* amorphous 1:2:1 indium-gallium-zinc oxide, In atom (bonded to 5 O at 2.04 to 2.24 Å), defect-free, quenched sample 1: r²SCAN with semicore states (remark: such values missed their lab check, which had only other elements; a learned potential made the glass) quadrupole coupling C_Q of ¹¹⁵In -398 MHz
* aqueous conversion of [Sn(C2O4)(H2O)2] (seesaw, singlet, ligand bound by 2 carboxyl O) to [Sn(C2O4)(H2O)3] (square pyramidal, singlet, ligand bound by 2 carboxyl O), balanced by liquid water; ligand, in any protonation state: oxalate: ωB97M-V/SMD//B3LYP-D4 with 12 explicit outer waters and a learned potential's vibrations (remark: not checked against measurements; unsure by about 10 kJ/mol) standard Gibbs energy change at 25 °C 12.0 kJ/mol
* tetragonal rutile SnO2, point defect Pt(Sn), charge 0, atom: O with 1 Pt at 2.03 Å and 2 Sn at 2.07 Å, 2.0 Å from the defect: r2SCAN Bader charge of O (ground state) -1.13 e, change in the Bader charge of O (from the perfect crystal) 0.16 e
* gas-phase reaction SiCl3OC(CH3)(CHC(CH3)(O)) → SiCl3OC(CH3)(CHCO) + CH3: a collision-limit estimate on CCSD(T)//PBE0-D3(BJ) with Lindemann falloff (remark: not checked against measurements) log10 of an upper bound on the rate constant in s⁻¹ (300 °C, in 100 Pa of N2) -13.7
* BaSnO3 (perovskite), stress-free, space group I4/mcm, pseudocubic axes a ≤ b ≤ c, single domain at 0 K and fixed strain: PBEsol (remark: its symmetry isn't settled; the gap is narrow, which makes responses unsure) mean static permittivity 21.4, static permittivity along a 21.5, static permittivity along b 21.5, static permittivity along c 21.2
* amorphous gallium zinc oxide with an atomic Ga:Zn ratio of 1:2, O atom (bonded to 1 Ga and 3 Zn; 3.09 Å from the defect) at interstitial H (charge +1; as a hydroxyl; nearest metals Zn at 2.5 Å, Zn at 2.5 Å, Zn at 2.7 Å, Zn at 2.9 Å and Zn at 3.2 Å): HSE06 on r²SCAN geometries (remark: such values missed their lab check; a learned potential made the glass; includes a lasting rearrangement of the glass) quadrupole coupling C_Q of ¹⁷O 2.09 MHz
* GaN (P63mc), wurtzite structure, in tension along [2-1-10], other stresses relaxed: r2SCAN volume change (at 27.5% tensile strain) 6.4 %
* gas-phase dissociative electron attachment e⁻ + MoCl4(NEtMe) → MoCl4 + NEtMe⁻: ωB97M-V//ωB97X-D3(BJ) (remark: not checked against measurements) thermochemical threshold energy at 0 K 1.14 eV
* bare amorphous InGaZnO4, surface Zn atom (bonded to 3 O, and to S of the adsorbate; 1.5 Å below the adsorbate-free surface's top heavy atom; one of 2 alike) beside reacted EtSH (split into C2H5S (on Zn) and H (on O)), coverage 0.86 per nm²: PBEsol ΔSCF on r²SCAN+rVV10 geometries (remark: its lab check passed, but had no case like this; one small patch, and a learned potential made the glass; its calibration, in a metal, may not carry over; other products may be lower) core-level Zn 2p3/2 binding energy (from the vacuum level of the adsorbate-free surface, calibrated to one measured line) 1027.18 eV
* clean NiAl(110) surface, tetrakis(dimethylamido)hafnium adsorbed on a full inhibitor layer of aniline (bound by aniline → C6H6N* + ½ H2; 4.3 per nm²), 0.92 nm² cell: r²SCAN+rVV10 shortest distance from the molecule's Hf to an inhibitor's H 3.40 Å, height of the precursor's Hf above the undisturbed layer's top heavy atom 3.4 Å, net Bader charge of the adsorbed molecule 0.01 e
* polar orthorhombic (Pca21) HfO2, clamped to the polar phase's (101) plane at -3% biaxial strain, in its own lowest orientation: r²SCAN+rVV10 mean Bader charge of Hf 2.72 e, mean Bader charge of O -1.36 e
* Si–O bond cleavage in the silicon cluster model SiH2(SiH3)-OH by H3PO4 in aqueous solution, 3 further explicit waters, etchant at 1 mol/L, associative path: PBE0-D3(BJ)/SMD//B3LYP-D4 (remark: this method missed its lab check) Gibbs energy of the reactant complex relative to the separated reactants (25 °C) 11.9 kJ/mol, Gibbs energy of the first transition state relative to the separated reactants (Si-O forms and H transfer, 25 °C) 50.3 kJ/mol, Gibbs energy of the product complex relative to the separated reactants (25 °C) 2.2 kJ/mol
* planar-constrained hexagonal h-AlN with 4.17% of the cations replaced by Zn and 4.17% by Ti, stress-free, one quasi-random Al44Zn2Ti2N48 cell: r²SCAN+rVV10 effective coordination number of N 4.7, mean bond length of N 1.951 Å
* two-atom system of uncharged B and Rh in free space, lowest electronic state found, spin-unrestricted: scalar-relativistic r²SCAN expectation value of S² (0.4 Å apart) 0.00, expectation value of S² (0.45 Å apart) 0.00, expectation value of S² (0.5 Å apart) 0.00, expectation value of S² (0.6 Å apart) 0.00, expectation value of S² (0.7 Å apart) 0.52, expectation value of S² (0.8 Å apart) 0.59
* gaseous GaMe2(OH), name: hydroxodimethylgallium: ωB97M-V//ωB97X-D3(BJ) (remark: the ion is at best metastable) Ga 4p share of the extra electron's orbital in the relaxed anion 42 %, Ga 4s share of the extra electron's orbital in the relaxed anion 18 %, C 2p share of the extra electron's orbital in the relaxed anion 7 %, H 1s share of the extra electron's orbital in the relaxed anion 7 %, O 2p share of the extra electron's orbital in the relaxed anion 6 %, C 2s share of the extra electron's orbital in the relaxed anion 4 %
* As2Se3 (C2/m), point defect Ru(As), on the 4i site with 6 Se neighbours at a mean 2.68 Å: G0W0@r²SCAN + r²SCAN+rVV10 relaxation energies (remark: less sure for a partly filled d or f shell; not converged with the cell's size; not checked against measurements) transition level above valence band (0/-1) 0.66 eV
* the reaction Ta(CH3)* → Ta(CH2)* + H* on Al-terminated Al3Ta(110): r²SCAN+rVV10//rev-vdW-DF2 (remark: this method puts whole depositions too far uphill) reaction energy (each species adsorbed separately) 0.44 eV
* B4C (Cm), point defect H(C), on the 2a site with 4 B neighbours at a mean 1.56 Å: r²SCAN with HSE06 band edges (remark: this method missed its lab check on levels) zero phonon line (electron capture at charge 0) 2.69 eV, relaxation energy (electron capture at charge 0) 0.54 eV, mean phonon energy (electron capture at charge 0) 86 meV, lower bound on the Huang Rhys factor (electron capture at charge 0) 6.3, classical barrier to nonradiative capture (electron capture at charge 0) 2.12 eV, emission width at 300 K (electron capture at charge 0) 0.53 eV
* hydroxylated monoclinic ZrO2(-111), with 4.5 bridging OH per nm², O atom (in C2F3O2; bonded to C, and to Zr of the surface; one of 2 alike) of the adsorbed product of the step OH* + CF3COOH → O2CCF3* + H2O, coverage 0.75 per nm²: PBEsol ΔSCF on r²SCAN+rVV10 geometries (remark: its lab check passed, but had no case like this; the product may have lower forms) core-level O 1s binding energy (from the vacuum level of the adsorbate-free surface, calibrated to one measured line) 537.12 eV, core-level O 1s binding-energy shift (relative to the substrate's own line) 2.29 eV
* TiN (Fm-3m), under a constant hydrostatic tension of 2 GPa, in shear on (110) along [1-10], other stresses relaxed, stress and strain counted from the hydrostatic state: r2SCAN (remark: past the first instability in r2SCAN) shortest Ti-N distance (among the unstrained crystal's neighbours, at the highest stress) 2 Å, longest Ti-N distance (among the unstrained crystal's neighbours, at the highest stress) 2.43 Å
* bare (110) face of molybdenum, reaction MoO2Cl2 → MoO2Cl* + Cl* at a full inhibitor layer of aniline (bound by aniline → C6H6N* + ½ H2; 2.6 per nm²), 1.54 nm² cell, gas at 10 Pa: transition-state theory on r²SCAN+rVV10 (remark: not checked against measurements; from a constrained structure, not a true saddle; the adsorbed precursor is ionized, so this holds only at about one per cell; the product can fall back, so it assumes a further step that takes 1 s; the top may be a constrained point on the way into the layer; with estimated vibrations) log10 of the net rate per site in s⁻¹, ignoring competing reactions (250 °C) -10.9, log10 of the net rate per site in s⁻¹, ignoring competing reactions (400 °C) -11.6, log10 of the net rate per site in s⁻¹, ignoring competing reactions (550 °C) -12.1
* the reaction Ru(CO)5* → Ru(CO)4* + CO* on Ru/Si-terminated CsCl-type RuSi(110): RPBE//rev-vdW-DF2 (remark: it probably has a faster way to split; further bonds break past the saddle) activation barrier from the adsorbed reactant 0.26 eV, energy of the transition state relative to the gas-phase reactant -0.18 eV
* the gas-phase oxidative addition RhCl(CO)2 + HI → RhHClI(CO)2: ωB97X-D3(BJ) Hirshfeld charge on the Rh in the first reactant 0.27 e, I-H distance (reacting bond in the second reactant) 1.61 Å, I-H Mayer bond order (reacting bond in the second reactant) 0.99, Hirshfeld charge on the I in the second reactant -0.06 e
* amorphous In-Ga-Zn oxide (In:Ga:Zn = 2:2:1), O atom (bonded to 1 In and 2 Ga at 1.86 to 2.07 Å), defect-free, quenched sample 4: HSE06 on r²SCAN geometries (remark: such values missed their lab check; a learned potential made the glass) quadrupole coupling C_Q of ¹⁷O 3.94 MHz